Calculated properties

Ca5Au3 [I4/mcm] | r2SCAN | ρ 5.92 g/cm³ | decomposition energy (negative if stable) -1 meV atom⁻¹ | cohesive energy Ec 3.30 eV atom⁻¹ | D(EF) 0.56 per eV per atom
Ac2Hg2InGa5 [P-4m2] | PBEsol | ρ 9.61 g/cm³ | D(EF) 0.20 per eV per atom